First-principles data

When CuS$_2$C$_2$O$_6$F$_6$ (P$\bar{1}$) is calculated with PBEsol+DMFT, the maximum dynamically screened moment of a d shell in the paramagnetic state is 0.953 Bohr magnetons and the largest instantaneous d-shell moment m$_{inst}$ is 0.982 Bohr magnetons.

When WMo2CrC4 (Cm) is calculated with MACE-MPA-0 (machine-learned potential), the ΔE$_f$ is -0.05 eV/atom.

We ran MACE-MPA-0 (machine-learned potential) on Al$_2$CuNiRu$_2$ (P4mm) and found that its mean atomic volume is 12.9 Å³/atom.

We ran MACE-MPA-0+D3(BJ) (machine-learned potential) on AlAgMg$_2$Se$_4$ (I$\bar{4}$2m) and found that its lowest Γ-point phonon frequency excluding acoustic modes (imaginary reported as negative) is 36.46 1/cm.